transition-state theory on ωB97M-V//r2SCAN+rVV10 run on methylated amorphous SiO2 (a model of SiOCH), with 2.8 Si-CH3 and 1.4 OH per nm², reaction O-H* + Ru(EtCp)2 → O-Ru(EtCp)* + EtCpH (Ru(EtCp)2 = bis(ethylcyclopentadienyl)ruthenium) at a full inhibitor layer of tris(dimethylamino)(methyl)silane (bound by SiMe(NMe2)3 + H* → SiC5H15N2* + C2H7N; 0.7 per nm²), 1.45 nm² cell, gas at 10 Pa (remark: not checked against measurements; one patch of a glass that a learned potential made; the slab may have a lower form; with estimated vibrations) finished: log10 of net reaction events per site per second at 150 °C, disregarding competing reactions = -25.2, log10 of net reaction events per site per second at 250 °C, disregarding competing reactions = -20.0, log10 of net reaction events per site per second at 350 °C, disregarding competing reactions = -16.8